DFT results

At the MACE-MPA-0 (machine-learned potential) level, Nb₂Ir₃Co₃ (space group P4̄m2, no. 115) shows a C44 of 157.8 GPa, a Hill-averaged Poisson ratio of 0.302, a polycrystalline longitudinal sound velocity of 5.722 km/s, a vt (polycrystal) of 3.048 km/s and a Debye temperature ΘD from the average sound velocity of 422.5 K.
At the MACE-MPA-0 (machine-learned potential) level, ordered In₀.₅Al₀.₅Bi (space group R3̄m, no. 166) shows a C44 of 25.31 GPa, a Hill-averaged Poisson ratio of 0.375, a polycrystalline longitudinal sound velocity of 2.680 km/s, a vt (polycrystal) of 1.200 km/s and a Debye temperature ΘD from the average sound velocity of 131.2 K.
According to MACE-MPA-0 (machine-learned potential), TaNb₃CB₃ (space group R3m, no. 160) has a C44 of 224.2 GPa.
According to PET-MAD-S 1.6 (machine-learned potential), Pb₃SSe₂ (space group P3̄m1, no. 164) has a C44 of 38.34 GPa, a Hill-averaged Poisson ratio of 0.295, a polycrystalline longitudinal sound velocity of 3.234 km/s, a vt (polycrystal) of 1.743 km/s and a Debye temperature ΘD from the average sound velocity of 189.4 K.